Relaxed structures from a DFT study of N on O's site in HfO2 (Pca21)

They can include metastable forms and reference structures, such as a clean host or a free molecule. Learned potentials proposed many of the starting structures, and made any amorphous part.

A periodic cell (Hf48NO95, charge +3), relaxed in HSE06:
144
Lattice="-5.2461 -10.0602 5.0588 -5.2461 5.0301 -10.1176 5.2461 -5.0301 -10.1176" pbc="T T T"
Hf -0.18 -1.11 -17.82
O -1.387 0.161 -16.435
N -1.663 -3.437 -16.133
O -0.815 -2.303 -16.062
O -2.973 -2.905 -15.85
Hf -2.483 -0.967 -15.07
Hf 0.212 -3.849 -14.964
Hf -2.599 -6.432 -14.934
O -3.859 -5.175 -13.882
O -1.224 -4.97 -13.941
O -1.222 0.215 -13.898
O -3.835 -0.133 -13.85
O -4.432 -7.795 -13.492
O -1.817 -2.204 -13.464
O -4.482 -2.798 -13.44
O -1.888 -7.283 -13.262
O 0.748 -2.838 -13.274
Hf -2.815 -8.964 -12.609
Hf -5.426 -6.216 -12.63
Hf -0.14 -6.221 -12.601
Hf -2.773 -3.821 -12.638
Hf 2.505 -3.837 -12.603
Hf -0.16 -1.131 -12.595
Hf -2.807 1.241 -12.572
O -4.074 -10.282 -11.389
O -1.418 -9.884 -11.371
O -4.014 -5.229 -11.391
O 1.23 -5.208 -11.367
O -1.394 -4.83 -11.394
O 3.863 -4.835 -11.381
O -1.404 0.193 -11.376
O -4.048 -0.171 -11.342
O -5.951 -7.216 -10.85
O -3.335 -2.837 -10.887
O -3.333 -7.91 -10.839
O -0.701 -7.191 -10.812
O 1.95 -2.867 -10.792
O -5.953 -2.196 -10.846
O -0.706 -2.157 -10.835
O -3.35 2.173 -10.795
Hf 0.133 -8.914 -10.156
Hf -2.442 -11.242 -10.084
Hf -5.053 -8.869 -10.097
Hf -2.447 -6.203 -10.121
Hf 2.772 -6.191 -10.141
Hf -5.074 -3.896 -10.148
Hf 0.172 -3.84 -10.104
Hf -2.459 -1.158 -10.094
Hf -5.098 1.181 -10.072
O -3.833 -5.23 -8.863
O -6.451 -4.859 -8.872
O -1.225 -4.829 -8.857
O 4.013 -4.781 -8.871
O -3.844 -10.253 -8.845
O -1.212 -9.864 -8.843
O 1.394 -5.217 -8.833
O -3.843 -0.195 -8.812
O -1.222 0.205 -8.844
O -6.468 0.174 -8.688
O 3.323 -7.158 -8.372
O -4.515 -2.894 -8.368
O -1.881 -12.218 -8.29
O -4.53 -7.894 -8.296
O 0.69 -7.881 -8.318
O -7.163 -7.181 -8.291
O -1.912 -7.184 -8.291
O 0.702 -2.856 -8.285
O -7.133 -2.207 -8.338
O -1.924 -2.181 -8.322
O -4.56 2.204 -8.317
Hf 2.381 -8.852 -7.787
Hf -0.136 -11.23 -7.585
Hf -2.775 -8.878 -7.579
Hf -5.399 -6.196 -7.582
Hf -0.179 -6.179 -7.59
Hf -8.033 -3.892 -7.629
Hf -2.778 -3.882 -7.598
Hf 2.436 -3.84 -7.584
Hf -5.353 -1.293 -7.611
Hf -0.203 -1.166 -7.585
Hf -2.854 1.207 -7.543
O -4.002 -10.238 -6.31
O 1.373 -10.193 -6.342
O -1.359 -9.865 -6.319
O -9.257 -5.252 -6.343
O -4.024 -5.191 -6.326
O 1.226 -5.244 -6.281
O -6.626 -4.801 -6.327
O -1.406 -4.849 -6.304
O -4.245 -0.081 -6.299
O -1.494 0.163 -6.311
O -3.435 -2.766 -5.873
O -0.668 -12.2 -5.78
O -3.298 -7.884 -5.771
O -5.957 -7.193 -5.776
O -0.587 -7.216 -5.767
O -8.588 -2.922 -5.832
O 1.916 -2.885 -5.758
O -0.742 -2.18 -5.771
O -6.073 -2.006 -5.781
O -3.372 2.197 -5.718
Hf 0.165 -13.928 -5.108
Hf -7.683 -6.193 -5.063
Hf -5.08 -3.835 -5.065
Hf -2.445 -11.227 -5.049
Hf -5.071 -8.881 -5.04
Hf 0.152 -8.942 -5.028
Hf -2.435 -6.215 -5.033
Hf 0.149 -3.832 -5.032
Hf -2.47 -1.188 -5.026
O -3.834 -10.248 -3.792
O -1.199 -9.864 -3.798
O -9.12 -5.208 -3.817
O -3.84 -5.19 -3.835
O -6.476 -4.836 -3.796
O -1.205 -4.847 -3.754
O -3.814 -0.166 -3.754
O -1.215 0.188 -3.784
O -4.536 -7.879 -3.261
O -4.524 -2.843 -3.279
O -1.924 -2.184 -3.26
O -1.904 -12.223 -3.236
O -7.198 -7.185 -3.235
O -1.906 -7.207 -3.241
O 0.704 -2.844 -3.243
Hf -2.811 -8.89 -2.522
Hf -5.429 -6.218 -2.539
Hf -0.167 -6.211 -2.49
Hf -2.791 -3.877 -2.509
Hf -0.17 -1.178 -2.529
O -4.066 -10.25 -1.268
O -1.416 -9.886 -1.277
O -4.05 -5.221 -1.306
O -1.426 -4.851 -1.19
O -3.345 -7.903 -0.731
O -5.97 -7.217 -0.735
O -3.347 -2.871 -0.705
O -0.722 -2.172 -0.724
Hf -2.462 -11.242 0.002
Hf -5.1 -8.896 0.006
Hf -2.458 -6.265 0.004
O -3.844 -10.259 1.244
O -3.875 -5.254 1.199
O -4.527 -7.894 1.799

A periodic cell (Hf48NO95, charge +4, net moment 1 μB), relaxed in HSE06:
144
Lattice="-5.2461 -10.0602 5.0588 -5.2461 5.0301 -10.1176 5.2461 -5.0301 -10.1176" pbc="T T T"
O -1.906 -2.18 -17.877
Hf 0.041 -1.026 -17.783
N -2.032 -2.394 -16.584
O -1.426 -4.854 -16.454
O -1.315 0.19 -16.431
O -0.831 -2.26 -16.007
Hf -2.445 -6.211 -15.152
Hf 0.231 -3.997 -15.14
Hf -2.472 -0.862 -14.973
O -3.881 -5.215 -13.922
O -1.235 -4.835 -13.91
O -1.214 0.277 -13.882
O -3.856 -0.067 -13.824
O -4.428 -2.761 -13.585
O -1.895 -2.152 -13.476
O -1.921 -7.179 -13.374
O 0.694 -2.857 -13.409
O -4.547 -7.931 -13.339
Hf -2.797 -3.847 -12.659
Hf 2.432 -3.837 -12.677
Hf -2.733 -8.855 -12.631
Hf -5.422 -6.25 -12.603
Hf -0.186 -6.222 -12.636
Hf -0.161 -1.171 -12.619
Hf -2.805 1.291 -12.544
O -3.977 -10.235 -11.372
O -1.39 -9.86 -11.365
O -4.027 -5.202 -11.403
O 1.216 -5.215 -11.403
O -1.409 -4.834 -11.386
O 3.828 -4.78 -11.41
O -4.05 -0.163 -11.359
O -1.43 0.182 -11.38
O 1.888 -2.874 -10.863
O -3.37 -2.817 -10.927
O -5.969 -2.198 -10.881
O -0.734 -2.181 -10.86
O -3.312 -7.866 -10.847
O -5.95 -7.18 -10.804
O -0.694 -7.198 -10.84
O -3.364 2.215 -10.793
Hf 2.727 -6.103 -10.25
Hf -2.444 -11.229 -10.11
Hf 0.149 -8.893 -10.125
Hf -5.022 -8.829 -10.103
Hf -2.441 -6.181 -10.104
Hf -5.079 -3.874 -10.124
Hf 0.139 -3.84 -10.103
Hf -2.486 -1.159 -10.114
Hf -5.096 1.191 -10.127
O -3.855 -10.246 -8.851
O -3.832 -5.206 -8.865
O 4.033 -4.966 -8.889
O -1.206 -4.851 -8.85
O -6.475 -4.815 -8.859
O -6.521 0.208 -8.893
O -1.244 0.202 -8.858
O -1.224 -9.864 -8.831
O 1.434 -5.261 -8.843
O -3.879 -0.156 -8.843
O -1.931 -12.219 -8.306
O -4.518 -7.86 -8.308
O 0.826 -7.936 -8.262
O -1.867 -7.22 -8.32
O -7.175 -7.146 -8.279
O -4.529 -2.856 -8.328
O 0.714 -2.881 -8.299
O -1.919 -2.18 -8.332
O -7.179 -2.136 -8.316
O -4.6 2.21 -8.307
Hf 2.376 -9.194 -7.735
Hf -0.232 -11.275 -7.574
Hf -2.801 -8.881 -7.576
Hf -5.411 -6.171 -7.592
Hf -0.159 -6.23 -7.591
Hf -2.778 -3.866 -7.579
Hf 2.451 -3.875 -7.56
Hf -8.053 -3.846 -7.597
Hf -5.409 -1.207 -7.595
Hf -0.192 -1.168 -7.602
Hf -2.805 1.186 -7.59
O -4.057 -10.249 -6.314
O 1.203 -10.057 -6.308
O -1.471 -9.915 -6.295
O 1.247 -5.278 -6.265
O -9.275 -5.191 -6.309
O -4.015 -5.227 -6.328
O -1.375 -4.874 -6.328
O -6.639 -4.804 -6.323
O -4.013 -0.226 -6.324
O -1.426 0.194 -6.332
O -3.309 -7.898 -5.767
O -0.608 -7.257 -5.817
O -5.966 -7.203 -5.799
O -3.312 -2.881 -5.773
O -8.611 -2.797 -5.804
O -5.939 -2.155 -5.763
O -0.709 -2.168 -5.785
O -3.433 2.205 -5.789
O -0.712 -12.201 -5.749
O 1.939 -2.913 -5.745
Hf 0.171 -13.882 -5.067
Hf -5.088 -8.88 -5.053
Hf -7.652 -6.17 -5.066
Hf -2.44 -6.211 -5.053
Hf -5.052 -3.86 -5.055
Hf -2.434 -1.198 -5.06
Hf -2.517 -11.276 -5.038
Hf -0.025 -8.975 -4.96
Hf 0.144 -3.827 -5.041
O -3.872 -10.268 -3.786
O -9.029 -5.166 -3.809
O -3.811 -5.23 -3.8
O -1.204 -4.861 -3.793
O -6.437 -4.835 -3.785
O -3.862 -0.209 -3.803
O -1.247 0.191 -3.804
O -1.276 -9.932 -3.748
O -1.908 -12.298 -3.254
O -4.543 -7.89 -3.254
O -1.856 -7.269 -3.289
O -7.185 -7.179 -3.243
O -4.543 -2.868 -3.224
O 0.679 -2.812 -3.224
O -1.928 -2.152 -3.217
Hf -2.832 -8.906 -2.514
Hf -5.413 -6.212 -2.521
Hf -0.162 -6.202 -2.523
Hf -2.792 -3.857 -2.522
Hf -0.174 -1.137 -2.515
O -4.047 -10.273 -1.259
O -1.421 -9.88 -1.262
O -4.03 -5.205 -1.274
O -1.404 -4.853 -1.286
O -3.365 -7.905 -0.737
O -5.988 -7.211 -0.72
O -3.308 -2.87 -0.646
O -0.759 -2.126 -0.641
Hf -2.448 -6.256 -0.071
Hf -2.473 -11.222 0.014
Hf -5.103 -8.903 0.004
O -3.929 -5.381 1.211
O -3.857 -10.24 1.267
O -4.583 -7.923 1.839

A periodic cell (Hf48NO95, charge +1), relaxed in HSE06:
144
Lattice="-5.2461 -10.0602 5.0588 -5.2461 5.0301 -10.1176 5.2461 -5.0301 -10.1176" pbc="T T T"
Hf -0.185 -1.137 -17.773
O -1.356 -4.948 -16.487
O -1.382 0.162 -16.441
N -2.566 -2.736 -16.011
O -1.071 -2.409 -15.957
Hf -2.443 -6.195 -15.18
Hf 0.189 -3.964 -15.167
Hf -2.509 -0.973 -15.052
O -3.853 -5.227 -13.912
O -1.23 -4.842 -13.909
O -1.186 0.232 -13.886
O -3.882 -0.109 -13.838
O -4.541 -7.905 -13.358
O -1.924 -7.204 -13.366
O 0.69 -2.857 -13.403
O -4.491 -2.817 -13.447
O -1.926 -2.092 -13.273
Hf -2.784 -3.831 -12.656
Hf 2.441 -3.847 -12.656
Hf -2.791 -8.889 -12.639
Hf -5.411 -6.23 -12.621
Hf -0.179 -6.225 -12.63
Hf -0.165 -1.175 -12.616
Hf -2.796 1.233 -12.581
O -4.065 -10.285 -11.374
O -1.424 -9.877 -11.37
O -4.025 -5.214 -11.39
O 1.211 -5.212 -11.39
O -1.408 -4.838 -11.382
O 3.842 -4.809 -11.393
O -4.046 -0.168 -11.352
O -1.408 0.202 -11.365
O -3.336 -2.852 -10.852
O 1.915 -2.858 -10.855
O -5.956 -2.191 -10.857
O -3.32 -7.896 -10.838
O -5.947 -7.203 -10.825
O -0.699 -7.204 -10.829
O -0.689 -2.16 -10.804
O -3.332 2.189 -10.808
Hf 2.799 -6.198 -10.152
Hf -2.463 -11.238 -10.105
Hf -5.051 -8.878 -10.108
Hf 0.18 -8.892 -10.102
Hf -2.441 -6.2 -10.11
Hf -5.069 -3.869 -10.118
Hf 0.168 -3.86 -10.108
Hf -2.456 -1.17 -10.113
Hf -5.091 1.198 -10.107
O -3.825 -5.231 -8.859
O -6.455 -4.844 -8.857
O -1.203 -4.847 -8.851
O 4.03 -4.823 -8.869
O -6.44 0.155 -8.878
O -1.215 0.199 -8.852
O -3.831 -10.243 -8.846
O -1.207 -9.869 -8.84
O 1.426 -5.223 -8.843
O -3.832 -0.183 -8.842
O 3.419 -7.23 -8.461
O -1.914 -12.221 -8.298
O -4.518 -7.878 -8.304
O 0.775 -7.892 -8.295
O -7.162 -7.178 -8.288
O -1.88 -7.205 -8.297
O -4.522 -2.892 -8.314
O 0.717 -2.86 -8.303
O -7.147 -2.186 -8.329
O -1.917 -2.171 -8.305
O -4.544 2.175 -8.297
Hf 2.555 -8.905 -7.676
Hf -0.154 -11.215 -7.577
Hf -2.786 -8.882 -7.581
Hf -5.405 -6.195 -7.586
Hf -0.133 -6.214 -7.588
Hf -8.036 -3.852 -7.592
Hf -2.776 -3.873 -7.584
Hf 2.45 -3.85 -7.574
Hf -5.394 -1.212 -7.594
Hf -0.175 -1.164 -7.598
Hf -2.799 1.179 -7.59
O -4.03 -10.237 -6.311
O 1.228 -10.101 -6.323
O -1.424 -9.879 -6.306
O -9.268 -5.2 -6.323
O -4.016 -5.231 -6.327
O 1.205 -5.193 -6.284
O -1.395 -4.867 -6.319
O -6.647 -4.833 -6.324
O -3.999 -0.226 -6.323
O -1.414 0.202 -6.324
O -0.688 -12.192 -5.757
O -3.292 -7.89 -5.766
O -5.946 -7.195 -5.777
O -0.566 -7.225 -5.774
O -3.313 -2.882 -5.775
O 1.933 -2.872 -5.755
O -8.589 -2.817 -5.803
O -5.94 -2.199 -5.767
O -0.704 -2.158 -5.79
O -3.449 2.202 -5.789
Hf 0.173 -13.895 -5.072
Hf -2.475 -11.249 -5.054
Hf -7.684 -6.184 -5.053
Hf -5.062 -3.871 -5.057
Hf -2.444 -1.188 -5.067
Hf 0.094 -8.962 -4.989
Hf -5.073 -8.878 -5.049
Hf -2.43 -6.205 -5.049
Hf 0.148 -3.821 -5.036
O -3.838 -10.247 -3.788
O -1.226 -9.889 -3.779
O -9.099 -5.222 -3.796
O -3.823 -5.238 -3.799
O -6.463 -4.841 -3.788
O -1.215 -4.845 -3.787
O -3.858 -0.206 -3.8
O -1.237 0.199 -3.804
O -1.887 -7.228 -3.265
O -1.916 -2.17 -3.263
O -1.919 -12.234 -3.241
O -4.541 -7.888 -3.242
O -7.169 -7.195 -3.248
O -4.544 -2.873 -3.245
O 0.713 -2.812 -3.249
Hf -2.809 -8.887 -2.513
Hf -5.425 -6.206 -2.519
Hf -0.173 -6.197 -2.509
Hf -2.797 -3.855 -2.531
Hf -0.172 -1.144 -2.536
O -4.038 -10.254 -1.261
O -1.413 -9.88 -1.266
O -4.044 -5.217 -1.267
O -1.42 -4.85 -1.268
O -0.698 -2.158 -0.772
O -3.349 -7.889 -0.729
O -5.992 -7.216 -0.724
O -3.331 -2.861 -0.732
Hf -2.456 -11.228 0.011
Hf -5.087 -8.887 0.004
Hf -2.455 -6.221 -0.01
O -3.838 -10.229 1.259
O -3.843 -5.259 1.252
O -4.55 -7.887 1.816

A periodic cell (Hf48NO95, charge +2, net moment 1 μB), relaxed in HSE06:
144
Lattice="-5.2461 -10.0602 5.0588 -5.2461 5.0301 -10.1176 5.2461 -5.0301 -10.1176" pbc="T T T"
Hf -0.173 -1.179 -17.714
O -1.435 -4.803 -16.453
O -1.355 0.252 -16.451
O -0.834 -2.194 -15.92
Hf -2.423 -6.223 -15.183
Hf 0.153 -3.854 -15.179
Hf -2.38 -1.013 -15.159
O -3.833 -5.296 -13.888
O -1.233 -4.839 -13.919
O -3.853 -0.192 -13.916
O -1.209 0.231 -13.907
O -1.903 -7.224 -13.385
O 0.697 -2.852 -13.379
O -1.928 -2.151 -13.401
O -4.55 -7.928 -13.329
O -4.566 -2.945 -13.306
Hf 2.447 -3.87 -12.667
Hf -2.789 -8.902 -12.647
Hf -5.418 -6.272 -12.554
Hf -0.177 -6.197 -12.647
Hf -2.791 -3.833 -12.626
Hf -0.165 -1.165 -12.638
Hf -2.802 1.191 -12.624
O -4.026 -10.27 -11.375
O -1.415 -9.875 -11.365
O -4.018 -5.226 -11.357
O 1.226 -5.219 -11.404
O -1.405 -4.841 -11.383
O 3.848 -4.825 -11.391
O -4.03 -0.192 -11.39
O -1.404 0.197 -11.386
O 1.92 -2.862 -10.861
O -5.96 -2.187 -10.852
O -0.708 -2.159 -10.86
O -3.312 -7.885 -10.834
O -5.943 -7.19 -10.773
O -0.695 -7.185 -10.826
O -3.322 -2.856 -10.83
O -3.328 2.168 -10.832
Hf 0.171 -3.836 -10.155
Hf -2.461 -11.241 -10.107
Hf -5.025 -8.876 -10.108
Hf 0.162 -8.889 -10.124
Hf -2.442 -6.196 -10.101
Hf 2.81 -6.205 -10.138
Hf -5.07 -3.864 -10.106
Hf -2.453 -1.165 -10.115
Hf -5.07 1.175 -10.132
O 1.409 -5.207 -8.896
O 4.026 -4.864 -8.862
O -1.207 -4.799 -8.866
O -3.848 -0.189 -8.862
O -6.479 0.192 -8.878
O -1.206 0.196 -8.862
O -3.838 -10.246 -8.848
O -1.207 -9.876 -8.833
O -3.817 -5.22 -8.824
O -6.454 -4.831 -8.831
O 0.766 -7.889 -8.352
O -1.915 -12.23 -8.295
O -4.5 -7.875 -8.296
O -7.167 -7.182 -8.267
O -1.832 -7.204 -8.277
O 3.32 -7.21 -8.311
O -4.522 -2.866 -8.293
O 0.72 -2.845 -8.347
O -7.161 -2.163 -8.313
O -1.924 -2.17 -8.311
O -4.554 2.161 -8.313
Hf 2.487 -8.959 -7.703
Hf -0.08 -6.14 -7.72
Hf -0.173 -11.256 -7.588
Hf -2.772 -8.878 -7.59
Hf -5.416 -6.198 -7.577
Hf -8.036 -3.855 -7.58
Hf -2.78 -3.864 -7.561
Hf 2.453 -3.841 -7.596
Hf -5.406 -1.18 -7.606
Hf -0.181 -1.181 -7.594
Hf -2.806 1.17 -7.584
O 1.241 -5.142 -6.372
O -4.02 -10.229 -6.321
O 1.259 -10.237 -6.339
O -1.398 -9.857 -6.277
O -9.276 -5.219 -6.321
O -4.065 -5.197 -6.296
O -1.393 -5.069 -6.321
O -6.661 -4.83 -6.306
O -4.047 -0.194 -6.33
O -1.421 0.171 -6.326
O 0.15 -7.321 -5.851
O -3.207 -7.865 -5.783
O -5.921 -7.193 -5.764
O -8.577 -2.86 -5.772
O -3.314 -2.895 -5.755
O 1.924 -2.848 -5.767
O -0.738 -2.231 -5.823
O -5.941 -2.146 -5.793
O -3.37 2.179 -5.785
O -0.684 -12.192 -5.744
N 1.456 -7.642 -5.675
Hf -5.063 -8.884 -5.051
Hf -7.694 -6.202 -5.052
Hf 0.172 -3.856 -5.05
Hf -2.466 -1.179 -5.06
Hf 0.172 -13.92 -5.05
Hf -2.481 -11.264 -5.04
Hf -2.592 -6.129 -4.973
Hf -5.11 -3.831 -5.041
Hf 0.133 -9.186 -4.926
O -3.841 -10.241 -3.791
O -9.087 -5.23 -3.797
O -3.874 -5.189 -3.765
O -6.469 -4.851 -3.78
O -1.238 -4.85 -3.804
O -3.856 -0.185 -3.815
O -1.224 0.185 -3.806
O -1.257 -9.961 -3.702
O -1.856 -7.259 -3.365
O -4.502 -7.855 -3.279
O 0.702 -2.857 -3.26
O -1.91 -12.253 -3.24
O -7.167 -7.21 -3.245
O -4.539 -2.847 -3.242
O -1.916 -2.156 -3.25
Hf -2.796 -8.903 -2.514
Hf -5.441 -6.216 -2.505
Hf -0.162 -6.228 -2.532
Hf -2.789 -3.825 -2.505
Hf -0.165 -1.161 -2.53
O -4.047 -10.254 -1.265
O -4.037 -5.222 -1.268
O -1.405 -4.866 -1.283
O -1.417 -9.878 -1.227
O -3.345 -7.891 -0.746
O -5.974 -7.217 -0.72
O -3.318 -2.871 -0.717
O -0.708 -2.175 -0.736
Hf -2.464 -11.229 0.033
Hf -5.087 -8.898 0
Hf -2.456 -6.228 -0.027
O -3.842 -5.246 1.241
O -3.845 -10.24 1.268
O -4.541 -7.892 1.806

A periodic cell (Hf48NO95, charge -1), relaxed in HSE06:
144
Lattice="-5.2461 -10.0602 5.0588 -5.2461 5.0301 -10.1176 5.2461 -5.0301 -10.1176" pbc="T T T"
Hf -0.17 -1.172 -17.699
O -1.382 -4.848 -16.451
O -1.408 0.186 -16.444
O -0.664 -2.153 -15.881
Hf -2.456 -6.193 -15.185
Hf 0.169 -3.856 -15.179
Hf -2.475 -1.215 -15.177
O -3.847 -5.238 -13.902
O -1.22 -4.837 -13.915
O -3.851 -0.194 -13.907
O -1.202 0.214 -13.886
O -4.548 -7.895 -13.356
O -1.92 -7.195 -13.366
O 0.7 -2.863 -13.36
O -4.569 -2.884 -13.306
O -1.923 -2.149 -13.324
Hf -2.801 -3.855 -12.653
Hf -2.796 -8.879 -12.644
Hf -5.421 -6.194 -12.646
Hf -0.176 -6.2 -12.644
Hf 2.449 -3.852 -12.639
Hf -0.172 -1.169 -12.641
Hf -2.791 1.164 -12.647
O -4.025 -10.246 -11.382
O -1.407 -9.875 -11.391
O -4.028 -5.221 -11.377
O 1.21 -5.218 -11.38
O -1.409 -4.836 -11.381
O 3.835 -4.847 -11.384
O -4.03 -0.191 -11.378
O -1.407 0.191 -11.37
O -3.326 -7.893 -10.83
O -5.95 -7.198 -10.828
O -0.711 -7.203 -10.85
O -3.318 -2.868 -10.82
O 1.92 -2.86 -10.832
O -5.949 -2.163 -10.821
O -0.694 -2.162 -10.818
O -3.321 2.165 -10.83
Hf -2.454 -11.231 -10.117
Hf -5.084 -8.893 -10.112
Hf 0.174 -8.891 -10.125
Hf -2.447 -6.205 -10.111
Hf 2.796 -6.209 -10.112
Hf -5.07 -3.853 -10.114
Hf 0.175 -3.858 -10.105
Hf -2.448 -1.178 -10.111
Hf -5.077 1.171 -10.109
O -3.837 -10.25 -8.852
O -1.223 -9.867 -8.863
O -3.832 -5.219 -8.85
O 4.036 -4.841 -8.854
O -6.435 0.161 -8.868
O 1.424 -5.216 -8.848
O -1.2 -4.853 -8.843
O -6.455 -4.84 -8.848
O -3.824 -0.189 -8.85
O -1.213 0.189 -8.846
O 0.695 -7.875 -8.363
O -1.923 -12.231 -8.31
O -4.538 -7.887 -8.306
O -7.168 -7.193 -8.294
O -1.92 -7.198 -8.302
O 3.354 -7.209 -8.332
O -4.539 -2.864 -8.302
O 0.707 -2.857 -8.303
O -7.168 -2.173 -8.293
O -1.914 -2.17 -8.298
O -4.532 2.167 -8.301
Hf -0.172 -11.229 -7.592
Hf -2.791 -8.885 -7.583
Hf -5.415 -6.206 -7.583
Hf -0.156 -6.221 -7.556
Hf -8.04 -3.856 -7.577
Hf -2.79 -3.859 -7.583
Hf 2.455 -3.857 -7.575
Hf -5.415 -1.169 -7.588
Hf -0.164 -1.171 -7.584
Hf -2.788 1.172 -7.584
Hf 2.423 -8.84 -7.527
O 1.219 -10.32 -6.323
O -4.028 -10.247 -6.321
O -1.402 -9.875 -6.334
O -9.28 -5.224 -6.321
O -4.036 -5.216 -6.323
O 1.191 -5.17 -6.325
O -6.655 -4.845 -6.322
O -1.42 -4.833 -6.316
O -4.02 -0.192 -6.324
O -1.399 0.194 -6.321
O -0.71 -12.239 -5.778
O -3.342 -7.891 -5.775
N 1.889 -7.886 -5.782
O -5.949 -7.196 -5.77
O -0.755 -7.196 -5.775
O -8.563 -2.881 -5.756
O -3.327 -2.86 -5.773
O 1.92 -2.848 -5.767
O -5.953 -2.17 -5.776
O -0.703 -2.161 -5.774
O -3.315 2.162 -5.772
Hf 0.17 -13.915 -5.052
Hf -2.441 -11.225 -5.053
Hf -5.076 -8.889 -5.053
Hf 0.223 -8.862 -5.067
Hf -7.701 -6.206 -5.055
Hf -2.461 -6.203 -5.055
Hf -5.08 -3.853 -5.057
Hf -2.451 -1.168 -5.056
Hf 0.165 -3.851 -5.049
O -3.844 -10.25 -3.793
O -1.236 -9.876 -3.782
O -9.083 -5.222 -3.79
O -3.85 -5.216 -3.793
O -6.464 -4.839 -3.796
O -1.224 -4.837 -3.793
O -3.838 -0.187 -3.793
O -1.215 0.19 -3.794
O -4.543 -2.857 -3.252
O -1.916 -2.169 -3.252
O -1.917 -12.233 -3.245
O -4.542 -7.894 -3.242
O -7.16 -7.198 -3.245
O -1.932 -7.187 -3.235
O 0.708 -2.86 -3.24
Hf -2.786 -8.889 -2.527
Hf -5.415 -6.202 -2.529
Hf -0.177 -6.203 -2.519
Hf -2.795 -3.857 -2.532
Hf -0.171 -1.173 -2.526
O -4.026 -10.245 -1.264
O -1.403 -9.868 -1.256
O -4.025 -5.221 -1.27
O -1.41 -4.837 -1.267
O -3.321 -7.892 -0.704
O -5.944 -7.194 -0.713
O -3.328 -2.856 -0.738
O -0.7 -2.172 -0.725
Hf -2.447 -11.231 0.01
Hf -5.069 -8.882 0.006
Hf -2.452 -6.191 0.02
O -3.836 -10.249 1.267
O -3.855 -5.22 1.264
O -4.545 -7.9 1.823
